| Compound | Space group | System | Functional | Remark | Result |
|---|---|---|---|---|---|
| amorphous HfO2 surface with an F coverage of 6.7 nm⁻² | - | reaction Hf* + pyridine(g) → Hf(py)* (py = pyridine) at a top Hf atom (originally bonded to 5 F and 1 O), 1.19 nm^2 surface supercell | r2SCAN+rVV10 | not checked against measurements; a state may be metastable; one patch of a glass that a learned potential made; the surface is metastable, as it has a lower form | reaction energy of the ligand uptake step -1.36 eV |
| gas-phase dissociation BH3(PMe3) → BH2(PMe3) + H | - | - | PBE0-D3(BJ)//ωB97X-D3(BJ) | not checked against measurements | energy required to break the bond at T = 0 K 3.80 eV |
| single gas-phase pair of neutral Sc and In atoms | - | lowest electronic state found, unrestricted calculation | scalar-relativistic r2SCAN | - | total spin squared ⟨S²⟩ at an interatomic distance of 1.3 Å 6.01; total spin squared ⟨S²⟩ at an interatomic distance of 1.4 Å 6.01; total spin squared ⟨S²⟩ at an interatomic distance of 1.5 Å 6.01; total spin squared ⟨S²⟩ at an interatomic distance of 1.6 Å 2.03; total spin squared ⟨S²⟩ at an interatomic distance of 1.8 Å 2.04; total spin squared ⟨S²⟩ at an interatomic distance of 2 Å 2.08 |
| a-In–Ga–Zn–O with cation ratio In:Ga:Zn = 5:1:3 | - | O atom (neighbours Zn at 2.11 Å (which has 4 O), In at 2.12 Å (5 O), Zn at 2.20 Å (5 O), In at 2.32 Å (5 O); 2.54 Å from the defect) at an O vacancy (charge +2; the missing O was bonded to 3 In; nearest metals In at 2.3 Å, In at 2.6 Å, In at 2.6 Å, Zn at 2.9 Å and In at 2.9 Å), broadening = 1 eV, energy calibrated to expt. ZnO peak | r2SCAN with a full core hole | such values missed their lab check; a learned potential made the glass | oxygen K-edge XAS onset (0.25 Mb cross-section threshold) 531.06 eV; O K-edge absorption centroid position in the 528–548 eV window 538.03 eV; O K-edge NEXAFS peak position (1st of 3) 532.6 eV; photon energy of O K-edge absorption peak 2 of 3 537.3 eV; energy of the 3rd of 3 absorption maxima at the oxygen K edge 544.4 eV |
| elementary step HCO* → CH* + O* at the Al/Rh-terminated (110) surface of RhAl | - | - | r2SCAN+rVV10//rev-vdW-DF2 | not checked against measurements | ΔE of reaction with adsorbates at infinite separation -0.28 eV |
| orthorhombic Pca2_1 HfO2 with La and Al on 3.12% and 3.12% of the cation sites and compensating V_O on 1.56% of the O sites | - | fully relaxed, one Hf30LaAlO63 special quasirandom structure (SQS), single-domain, x_1 along the long axis and x_3 along P, with P referenced to fluorite | PBEsol | not checked against measurements | piezo coefficient d33 -2.8 pm/V; piezo coefficient d31 -2.1 pm/V; piezo coefficient d32 -2.6 pm/V; piezo coefficient d15 -2.4 pm/V; piezo coefficient d24 6.0 pm/V; d33,f of a substrate-clamped film along the c axis -4.30 pm/V |
| α-quartz SiO2 | P3221 | Fe on Si's site, charge -2, spin 2, about C2 symmetry, nucleus: O with 1 Si at 1.55 Å and 1 Fe at 1.95 Å, 1.95 Å from the atom with the most spin, mean of 2 alike | PBEsol on HSE06 geometries | - | isotropic part of the ¹⁷O hyperfine tensor -10.7 MHz; ¹⁷O axial hyperfine parameter b with A∥ = a + 2b -1.41 MHz; ¹⁷O quadrupole coupling constant -2.55 MHz; Voronoi spin population of the atom 0.094 electrons |
| fcc Ir | Fm-3m | C migration by the interstitial mechanism, path: the lowest for long-range travel | RPBE | - | migration barrier 1.47 eV |
| α-Al2O3 | R-3c | interstitial H, charge 0, spin 1/2, about S6 symmetry, nucleus: O with 4 Al at 1.86 to 1.97 Å, 4.64 Å from the atom with the most spin, mean of 6 alike | r2SCAN on HSE06 geometries | this charge is never the stable one | ¹⁷O quadrupole coupling constant 2.23 MHz; Voronoi spin population of the atom 0.002 electrons |
| clean NiAl(110) slab | - | surface Al atom (bonded to 6 Ni and 4 Al, and to Cl of the adsorbate; level with the adsorbate-free surface's top heavy atom; one of 2 alike) beside reacted SOCl2 (split into OS (on Al and Ni) and 2 × Cl (on Al and Ni)), 1.08 nm⁻² coverage | PBEsol ΔSCF on r2SCAN+rVV10 geometries | its lab check passed, but had no case like this; other products may be lower | Al 2p3/2 binding energy shift relative to the substrate peak 0.18 eV |
| InP (space group F-43m) doped with 7.3×10²⁰ cm⁻³ Sn occupying 3.7% of the In sublattice | - | neutral dopants in a periodic supercell, undoped r2SCAN+rVV10 lattice parameters | r²SCAN | not checked against measurements; rough, as the carriers share unlike valleys | direction-averaged linear strain of the lattice at zero stress 0.197 %; dopant-induced linear strain normalized to dopant density 2.71 Å³; calculated bandgap shift caused solely by the dopants' lattice strain -0.035 eV |
| ZnInGaO4 | R3m | Pt on Ga's site | r²SCAN | the spin is unsure | Pt site-projected magnetic moment inside the PAW augmentation sphere, defect charge 0 0.59 μ_B |
| amorphous In-Ga-Zn oxide (In:Ga:Zn = 2:1:2) | - | metal with a share of the trapped electrons at interstitial H (charge -1; with two electrons trapped on metals) | r2SCAN ΔSCF | not checked against measurements; a learned potential made the glass; some sites may ionize in a larger cell; most sites include a lasting rearrangement of the glass; most sites are probably less stable than at charge +1 | Zn 2p ΔBE spread (1σ over the 9 selected sites that are Zn) 0.40 eV |
| adlayer of EtCp on Al/Ir-terminated IrAl(110) | - | cell cross-section 1.79 nm^2 | optB88-vdW//rev-vdW-DF2 | not checked against measurements | E_f per adsorbate at 0.6 nm⁻² (average, referenced to CH4(g) and H2(g)) 5.73 eV; E_f per adsorbate at 1.1 nm⁻² (average, referenced to CH4(g) and H2(g)) 5.79 eV; E_f per adsorbate at 1.7 nm⁻² (average, referenced to CH4(g) and H2(g)) 5.79 eV; E_f per adsorbate at 2.2 nm⁻² (average, referenced to CH4(g) and H2(g)) 5.81 eV; E_f per adsorbate at 2.8 nm⁻² (average, referenced to CH4(g) and H2(g)) 6.03 eV; E_f per adsorbate at 3.9 nm⁻² (average, referenced to CH4(g) and H2(g)) 6.25 eV |
| the gas-phase dissociative electron attachment e⁻ + AlMe2Cl → AlMe2 + Cl⁻ | - | - | r2SCAN-D4//ωB97X-D3(BJ) | not checked against measurements | 0 K thermochemical limit for the reaction 1.63 eV |
| SiH3(NiPr2)/hydroxylated m-ZrO2(-111), bridging OH density 4.5 nm⁻² | - | non-dissociative adsorption, θ = 0.75 nm⁻² | r2SCAN+rVV10 | a bond of the surface opens | total Bader charge summed over the adsorbate atoms, net of nuclear charge 0.27 e; change in vacuum level on adsorption 0.06 eV |
| the 180° domain wall on (11-20) in wurtzite Al0.500Mg0.250Ti0.250N | - | the armchair inversion boundary, one random arrangement of 240 sites | r2SCAN+rVV10 | not checked against measurements | domain wall energy 215 mJ/m²; mean domain-wall motion barrier (rigid planar wall, one step) 152 mJ/m² |
| 3C-SiC | F-43m | Ga on Si's site, charge -1 | PBEsol | - | gallium–carbon distance for the 4 closest carbon neighbors 1.99 Å; force constant k of the Ga–C stretch (4 nearest C atoms) 8.2 eV/Å² |
| antipolar Pbca polymorph of Hf0.5Zr0.5O2 containing 3.12% aluminum in its cation sublattice and 1.56% fluorine in its anion sublattice | - | σ = 0, single SQS configuration, Zr16Hf15AlO63F | LDA | not checked against measurements | calculated band gap (counting any defect levels) 3.9 eV |
| (111) face of TiN with a complete NH adlayer in the bulk-continuation nitrogen sites | - | reaction N-H* + Ru(EtCp)2 → N-Ru(EtCp)* + EtCpH (Ru(EtCp)2 = bis(ethylcyclopentadienyl)ruthenium), simulation cell cross-section 0.93 nm² | r2SCAN+rVV10 | - | Ru–N bond length of the newly formed bond in the product 2.05 Å |
| 2H-tungsten(IV) sulfide | P63/mmc | hydrogen interstitial paired with carbon incorporated on the sulfur sublattice (H(i)–C(S)), 2H polytype, at the measured lattice, charge -1, C3v symmetry, local vibrational mode: the 2nd highest of 4, a bend or wag of H across its bond to C, 2-fold degenerate | RPBE | - | vibrational frequency in the harmonic approximation 849 1/cm |
| SiF3CH3* → CH3* + SiF3* on Ru/Si-terminated RuSi(110) with the CsCl structure | - | - | optB88-vdW//rev-vdW-DF2 | the same calculation in rev-vdW-DF2 missed its lab check; DFT didn't follow the whole path | activation barrier relative to the adsorbed reactant 1.31 eV; saddle-point energy with respect to the gaseous reactant 0.94 eV |
| hexagonal gallium mononitride | - | native nitrogen interstitial (N(i)), spin-polarized, total moment 1 μB at charge state 0 and 0 μB at charge state -1 | DD-r2SCAN | - | ε(-1/0) − Ev 2.87 eV; Ec − ε(-1/0) 0.83 eV |
| clean W(110) | - | surface W atom (bonded to 10 W, and to Cl of the adsorbate; level with the adsorbate-free surface's top heavy atom; one of 7 alike) beside reacted SiCl4 (split into ClSi (on W) and 3 × Cl (on W)), 0.88 nm⁻² coverage | PBEsol ΔSCF on r2SCAN+rVV10 geometries | its lab check passed, but had no case like this; other products may be lower | W 4f7/2 BE (vs. EF, one-point calibration to experiment) 31.26 eV; W 4f7/2 binding energy shift relative to the substrate peak -0.13 eV |
| decomposition of surface-bound CO2 to surface-bound CO and O on Ru(0001) already carrying 5.9 O adatoms per nm² | - | cell cross-section 1.02 nm^2 | harmonic transition-state theory on optB88-vdW//rev-vdW-DF2 | the same calculation in rev-vdW-DF2 missed its lab check on clean surfaces' barriers; the barrier may be too high, as the path starts above the reactants' lowest state | log10 of the forward rate constant in s⁻¹ at 200 °C 2.8; log10 of the forward rate constant in s⁻¹ at 300 °C 4.3; log10 of the forward rate constant in s⁻¹ at 400 °C 5.4; log10 of the reverse rate constant in s⁻¹ at 300 °C, per site at unit coverages -0.9; common logarithm of the reaction probability per surface collision from the gas phase at 300 °C, layer blocking not included -7.1 |
| amorphous In2O3 | - | H atom (of a hydroxyl; nearest O at 0.993 and 1.74 Å; its O has In at 2.27 Å (which has 4 O), In at 2.32 Å (5 O), In at 2.34 Å (5 O)) at interstitial H (charge -1; as a hydroxyl; nearest metals In at 2.6 Å, In at 2.7 Å, In at 2.8 Å, In at 2.8 Å and In at 3.1 Å) | HSE06 on r2SCAN geometries | such values missed their lab check, which had only other elements; a learned potential made the glass; it may ionize in a larger cell; metals trap two of the electrons, and in HSE06 such forms are almost never as stable as charge +1; includes a lasting rearrangement of the glass | ²H QCC (C_Q) 0.213 MHz; ηQ 0.04 |
| alpha-moly disilicide | I4/mmm | manganese incorporated on the molybdenum sublattice (Mn(Mo)) | PBEsol | not checked against measurements | lowest eigenvalue of the elastic dipole tensor (positive for lattice expansion) -9.4 eV; intermediate eigenvalue of the elastic dipole tensor (positive for lattice expansion) -5.9 eV; elastic dipole tensor, max. principal value (> 0 for expansion) -5.9 eV |
| cassiterite (tin(IV) oxide) | - | oxygen vacancy paired with nitrogen incorporated on the oxygen sublattice (V(O)–N(O)), lowest-energy configuration for each charge state | r²SCAN | not checked against measurements | minimum principal component of the elastic dipole tensor, charge state +1, Fermi level at the valence band maximum (positive for expansion) -1.8 eV; middle principal elastic dipole moment at charge +1, Fermi level at VBM (sign convention: positive expands the crystal) 6.7 eV; most positive principal value of the elastic dipole tensor for charge state +1, Fermi level pinned at the VBM (positive for an expansive defect) 8.2 eV |
| Ru4 cluster on defective freestanding 1L-MoS2, with 1 of every 16 top-face S atoms missing | - | lowest-energy geometry found, no chemical reaction with the support | r2SCAN+rVV10 | this method missed its lab check; each separated part has a vacancy of its own; rests on an intact structure that is metastable against reacting with the surface | binding energy per atom relative to isolated adatoms (positive = bound) -0.49 eV; detachment energy of one atom to an isolated adatom -0.54 eV; ΔE of fission into supported clusters of size 2 and 2 0.32 eV |
| fluorite-type cobalt disilicide | - | cobalt vacancy paired with aluminum incorporated on the cobalt sublattice (V(Co)–Al(Co)), ground-state configuration along the migration path | PBEsol | a rival form or path lies close; not checked against measurements | lowest eigenvalue of the elastic dipole tensor (positive for lattice expansion) 3.7 eV; intermediate eigenvalue of the elastic dipole tensor (positive for lattice expansion) 7.7 eV; elastic dipole tensor, max. principal value (> 0 for expansion) 8.1 eV |
| beta-trisilicon tetranitride | - | hafnium incorporated on the silicon sublattice (Hf(Si)), charge -1, spin 1/2, about Cs symmetry, nucleus: Si with 4 N at 1.65 to 1.75 Å, 3.06 Å from the atom with the most spin, mean of 2 alike | PBEsol on HSE06 geometries | - | Voronoi spin population of the atom 0.015 electrons |
| [TiOCl2(OH)2]²⁻ + H⁺ + Cl⁻ ⇌ [TiOCl3(OH)]²⁻ + H2O in water | - | - | DLPNO-CCSD(T)/CBS//B3LYP-D4 plus ωB97M-V/SMD solvation with no outer waters and a literature proton hydration energy | not checked against measurements, and ωB97M-V/SMD's mean absolute error on binding constants is 8.1 log units | log K at 25 °C 12.8 |